Q: What does r²SCAN give for Fe<sub>6</sub>PdPt<sub>5</sub> (Immm, #71)?
A: The net spin moment is 1.78 μB per atom.

Q: What does r²SCAN give for CoNi<sub>5</sub>Pt<sub>6</sub> (Immm, #71)?
A: The net spin moment is 0.75 μB per atom.

Q: What does r²SCAN give for ZrFe4Sn (F-43m)?
A: The net spin moment is 1.61 μB per atom.

Q: What does r²SCAN+U give for CaV<sub>5</sub>O<sub>7</sub> (P2<sub>1</sub>/c, #14)?
A: The net spin moment is 0.00 μB per atom.

Q: What does r²SCAN give for YCo<sub>3</sub>H<sub>2</sub> (R-3m, #166)?
A: The net spin moment is 0.60 μB per atom.

Task: estimate the r²SCAN+U result for AgMn<sub>3</sub>(BO<sub>3</sub>)<sub>4</sub> (R32, #155).
Answer: net spin moment 0.50 μB per atom

Q: What does r²SCAN give for V<sub>2</sub>Ni<sub>9</sub>Al (P4/mmm, #123)?
A: The net spin moment is 0.00 μB per atom.

Q: What does r²SCAN give for Sc<sub>4</sub>Mn<sub>4</sub>Si<sub>7</sub> (I4/mmm, #139)?
A: The net spin moment is 0.00 μB per atom.

Task: estimate the r²SCAN+rVV10 result for CsUTe2Cl (P21/m).
Answer: net spin moment 0.00 μB per atom

Task: estimate the r²SCAN result for La<sub>5</sub>Co<sub>19</sub> (R-3m, #166).
Answer: net spin moment 1.12 μB per atom

Task: estimate the r²SCAN result for CaNbRu (P4/nmm, #129).
Answer: net spin moment 0.13 μB per atom

Task: estimate the r²SCAN result for Ce<sub>6</sub>BO<sub>6</sub>N<sub>3</sub> (P2<sub>1</sub>, #4).
Answer: net spin moment 0.23 μB per atom